First-principles data

gaseous Zr(NMe2)2, name: bis(dimethylamido)zirconium
functional: B2GP-PLYP-D3(BJ)//ωB97X-D3(BJ)
remark: not checked against measurements; spin-contaminated
vertical detachment energy of the anion: 0.43 eV

a-InGaZnO (In:Ga:Zn = 1:3:2), O atom (bonded to 1 In, 1 Ga and 2 Zn; 3.30 Å from the defect) at interstitial H (charge -1; as a hydroxyl; nearest metals Ga at 2.4 Å, Ga at 2.5 Å, Zn at 2.6 Å, Zn at 2.7 Å and In at 2.8 Å)
functional: LAK on r2SCAN geometries
remark: such values missed their lab check; a learned potential made the glass; metals trap two of the electrons, and in HSE06 such forms are almost never as stable as charge +1
¹⁷O QCC (C_Q): -2.02 MHz

aqueous conversion of [Cu(C2H3O2)(H2O)5]⁺ (octahedral, doublet, ligand bound by 1 carboxyl O) to [Cu(C2H3O2)(H2O)4]⁺ (square pyramidal, doublet, ligand bound by 1 carboxyl O), balanced by liquid water; ligand, in any protonation state: acetate
functional: ωB97M-V/SMD//B3LYP-D4 with no outer waters
remark: not checked against measurements
standard Gibbs free energy change at 25 °C: 0.3 kJ/mol

Y-doped wurtzite AlN with Y on 33.3% of cation sites, zero stress, single Al<sub>32</sub>Y<sub>16</sub>N<sub>48</sub> SQS, homogeneous polarization switching via the nonpolar h-BN-like phase
functional: r2SCAN
remark: not checked against measurements
ferroelectric switching barrier: 214.2 meV per formula unit
ΔE(reversed − initial), same dopant site occupancy: 1.3 meV per formula unit

scandium and tantalum co-doped tetragonal-phase Hf<sub>0.5</sub>Zr<sub>0.5</sub>O<sub>2</sub> (P42/nmc), at 12.5% and 12.5% of cation sites, respectively, σ = 0, single SQS configuration, Hf<sub>12</sub>Zr<sub>12</sub>Sc<sub>4</sub>Ta<sub>4</sub>O<sub>64</sub>
functional: PBEsol
remark: not checked against measurements; the tetragonal cell is distorted, and is tetragonal only on average
⟨ε<sub>∞</sub>⟩: 5.41

In-Ga-O in the amorphous phase (In:Ga at. ratio 3:1), O atom (neighbours Ga at 1.85 Å (which has 4 O), In at 2.12 Å (4 O), In at 2.17 Å (6 O)), no defects, quench #2, broadening = 1 eV, energy calibrated to expt. ZnO peak
functional: LAK with a full core hole on r2SCAN geometries
remark: such values missed their lab check; a learned potential made the glass
E<sub>onset</sub> (O K-edge, σ = 0.25 Mb): 531.87 eV
centre of gravity of the oxygen K-edge X-ray absorption spectrum over 528–548 eV: 537.87 eV
O K-edge NEXAFS peak position (1st of 3): 533.4 eV
position of the 2nd of 3 oxygen K-edge absorption peaks: 535.4 eV
O K-edge XANES peak position (peak 3 of 3): 540.1 eV

beta-Si3N4 (P63/m), interstitial C, net spin 1 μB at charge -1 and 0 μB at charge -2, in a metastable form at charge -2
functional: r2SCAN
remark: one vibration describes it poorly; from an extrapolated curve; such barriers missed their lab check, and real ones can be far lower
classical hole capture barrier at charge -2 from the configuration coordinate diagram: 0.78 eV

Si–N bond-breaking step in wet etching of silicon nitride by aqueous OH⁻ (Si(NH<sub>2</sub>)-NH at one corner of a Si<sub>4</sub>(NH)<sub>6</sub> cage cluster, H at the others), extra explicit waters: 3, etchant: 1 M, mechanism: associative
functional: ωB97M-V/SMD//B3LYP-D4
remark: this method missed its lab check
electronic energy of the reactant complex relative to the isolated reactants: -51.8 kJ/mol
electronic energy of transition state 1 (silicon–oxygen bond formation) referenced to the infinitely separated reactants: -25.9 kJ/mol
electronic energy change on forming the intermediate adduct from the isolated reactants: -59.4 kJ/mol
electronic energy ΔE<sub>el</sub> of the second TS (H transfer with rupture of the Si–N bond) referenced to the infinitely separated reactants: -37.4 kJ/mol
E<sub>el</sub>(product complex) − E<sub>el</sub>(separated reactants): -155.9 kJ/mol

quartz (silicon(IV) oxide) (P3<sub>2</sub>21), Si-site Zn, charge -1, spin 1/2, about C2 symmetry, nucleus: O with 2 Si at 1.61 to 1.63 Å, 2.56 Å from the atom with the most spin, mean of 2 alike
functional: HSE06
isotropic ¹⁷O hyperfine constant A<sub>iso</sub>: 0.22 MHz
anisotropic ¹⁷O hyperfine coupling constant b (A∥ = a + 2b): -1.41 MHz
oxygen-17 quadrupole coupling constant (QCC): -5.01 MHz
asymmetry of the EFG tensor: 0.37
∫(ρ↑ − ρ↓) dV over the atom's Voronoi cell: 0.007 electrons
l = 1 component of the spin population in the atom's PAW sphere: 0.006 electrons

fluorite-type cobalt disilicide (Fm-3m), vacancy-assisted diffusion of substitutional P on Si sites, path: the lowest for long-range travel
functional: r2SCAN
remark: not checked against measurements
lowest principal value of the migration dipole tensor, P<sub>saddle</sub> − ⟨P<sub>ground</sub>⟩ with the ground state averaged over its orientations (positive when it dilates the lattice): -4.1 eV
intermediate principal component of the activation elastic dipole, saddle point minus orientation-averaged ground state (positive if it expands the crystal): -0.7 eV
highest principal value of the activation elastic dipole tensor (saddle point minus orientation-averaged ground state, positive for expansion): 17.1 eV

gas-phase reaction e + ReO<sub>2</sub>Cl<sub>2</sub> → ReOCl<sub>2</sub> + O⁺ + 2e
functional: ωB97M-V//ωB97X-D3(BJ)
remark: not checked against measurements
E<sub>th</sub> (thermochemical, 0 K): 19.21 eV

gas-phase reaction AlBr<sub>2</sub>⁻ → AlBr + Br⁻
functional: ωB97M-V//ωB97X-D3(BJ)
remark: not checked against measurements
energy of dissociation at 0 K: 1.48 eV

a single Cu adatom on Hf(0001)
functional: PBEsol
remark: the same calculation in r2SCAN+rVV10 missed its lab check on metal adatoms
E<sub>b</sub> of the adatom relative to the free atom (negative = bound): -3.954 eV

pristine Ir(111), reaction RuO4 → RuO3* + O*, 1.02 nm² periodic slab model
functional: rev-vdW-DF2//r2SCAN+rVV10
remark: not checked against measurements
energy of the adsorbed products relative to the separated reactants: -2.78 eV

a-InGaZnO (In:Ga:Zn = 3:1:1), O atom (bonded to 2 In, 1 Ga and 1 Zn at 1.97 to 2.15 Å), undefected host, quenched structure no. 2
functional: r2SCAN
remark: such values missed their lab check; a learned potential made the glass
¹⁷O QCC (C_Q): 2.59 MHz
asymmetry η<sub>Q</sub> of the quadrupole coupling tensor: 0.52

Gd-doped wurtzite Al<sub>0.83</sub>Sc<sub>0.17</sub>N with Gd on 2.08% of cation sites, zero pressure, one Al<sub>39</sub>Sc<sub>8</sub>GdN<sub>48</sub> SQS, single-domain state
functional: LDA
remark: not checked against measurements
elastic stiffness constant C<sub>11</sub>: 334 GPa
elastic stiffness constant C<sub>12</sub>: 149 GPa
elastic stiffness constant C<sub>13</sub>: 132 GPa
elastic stiffness constant C<sub>33</sub>: 265 GPa
elastic stiffness constant C<sub>44</sub>: 99 GPa

rutile germanium(IV) oxide, O-site C, uncharged defects at 1E20/cm3, mean over crystal directions
functional: r2SCAN + T-matrix and Boltzmann transport
remark: this method missed its lab check; the change in the bonds probably reaches beyond the atoms calculated
lattice thermal conductivity at 300 K with defect scattering from the mass difference only: 53.3 W/m-K
phonon thermal conductivity at 300 K with defect-induced force-constant changes but no mass difference: 46.3 W/m-K

gaseous SbOF2, name: difluorooxoantimony
functional: r2SCAN-D4//ωB97X-D3(BJ)
remark: not checked against measurements; a ground state's spin is unsure
ionization energy (adiabatic): 11.22 eV

the gas-phase reaction Si(CH2tBu)(NMe2)3 → Si(NMe2)3 + CH2tBu
functional: PBE0-D3(BJ)
Si-C bond length to the leaving ligand in the reactant: 1.887 Å
total WMBO to the leaving ligand: 0.83
relaxed force constant of the dissociating bond: 262 N/m
q<sub>Bader</sub>(leaving ligand) in the reactant: -0.70 e
D<sub>e</sub> to unrelaxed fragments: 419 kJ/mol

Si vacancy near the interface of SiO2 on 4H-SiC(11-20), 4H-SiC side of interface 2, depth 3.8 Å, site with 4 C neighbors
functional: r2SCAN
remark: one site in one model; shallow levels aren't counted; the defect moves or rebonds away from this site
stable charge state q at E<sub>F</sub> = E<sub>V</sub> (4H-SiC): 2 e
thermodynamically stable charge state with the Fermi level at the 4H-SiC CBM: -3 e

clean TiN(100) surface, bis(ethylcyclopentadienyl)ruthenium adsorbed on a full inhibitor layer of HCOOH (bound by HCOOH → CHO2* + ½ H2; 5.6 per nm²), less one molecule per cell,, 1.78 nm² periodic slab model
functional: r2SCAN+rVV10
d<sub>min</sub>(H_molecule–Ti_surface): 2.59 Å
vertical position of the precursor's Ru atom relative to the topmost non-hydrogen atom of the unperturbed layer, positive above: 2.5 Å
net Bader charge of the adsorbed molecule: 0.05 e

gas-phase reaction Al(N(CH3)2)2Br → Al(N(CH3)2)(CH3N)Br + CH3
functional: rev-vdW-DF2//PBE0-D3(BJ)
remark: not checked against measurements
ΔH<sub>r</sub>(T = 298 K): 356.0 kJ/mol

Cl atom loss from gaseous TiCl<sub>2</sub>(NH<sub>3</sub>) to form TiCl(NH<sub>3</sub>)
functional: r2SCAN-D4//ωB97X-D3(BJ)
remark: not checked against measurements; a ground state's spin is unsure
bond dissociation energy at 0 K: 5.11 eV

polar orthorhombic (Pca21) Hf<sub>0.5</sub>Zr<sub>0.5</sub>O<sub>2</sub> with Te on 3.12% of the cation sites, σ = 0, Zr<sub>16</sub>Hf<sub>15</sub>TeO<sub>64</sub> SQS (one configuration), homogeneous P reversal through P4_2/nmc
functional: r2SCAN+rVV10
volume per cation site (TS): 33.83 Å³
theoretical VBM–CBM gap (at the transition state): 3.90 eV